r2SCAN+rVV10 predicts that the (100) surface of rock-salt YTe in Fm-3m has a vacuum work function of 3.25 eV.
PBE gives a (101̄1) slab of hexagonal intermetallic LaNi₂ in P6/mmm (no spin) a vacuum work function of 3.19 eV.
r2SCAN gives a (1 0 3) slab of tetragonal RbPd₂P₂ (rubidium palladium phosphide) in I4/mmm a vacuum work function of 3.99 eV.
PBE gives a (0 0 1) slab of orthorhombic intermetallic BaPtCd₂ in Cmcm a vacuum work function of 3.48 eV.
r2SCAN+rVV10 gives the (100) surface of YbPtGe in Pnma a vacuum work function of 2.55 eV.
PBE gives a (1 1 0) slab of fluorite-type PtIn₂ a vacuum work function of 4.31 eV.
PBE predicts that a (1 1 2) slab of tetragonal intermetallic La₂Tl in I4/mmm has a vacuum work function of 3.25 eV.
r2SCAN predicts that a (1 3 1) slab of orthorhombic RhB (rhodium boride) in Cmcm has a vacuum work function of 4.80 eV.
r2SCAN gives a (1 1 1) slab of cubic intermetallic LaPt₃ in Pm3̄m a vacuum work function of 3.73 eV.
PBE predicts that a (101̄1) slab of hexagonal intermetallic SrPt₂ in P6/mmm has a vacuum work function of 4.14 eV.
r2SCAN predicts that a (1 1 2) slab of tetragonal Pt₆P (platinum phosphide) in P4/mmm has a vacuum work function of 5.54 eV.
r2SCAN+rVV10 gives the (001) surface of K3Au5In in Imma a vacuum work function of 3.33 eV.
r2SCAN+rVV10 gives a (2 1 1) slab of cubic intermetallic PdTl in Pm3̄m a vacuum work function of 4.21 eV.
r2SCAN+rVV10 predicts that a (0 0 1) slab of monoclinic CsSrPd₃Sb₃ (cesium strontium palladium antimonide) in C2/m has a vacuum work function of 1.53 eV.
r2SCAN gives the (102) surface of Rh2CdGe in P4/mmm a vacuum work function of 4.79 eV.
r2SCAN gives a (1 0 1) slab of orthorhombic YRhGe (yttrium rhodium germanide) in Pnma a vacuum work function of 2.96 eV.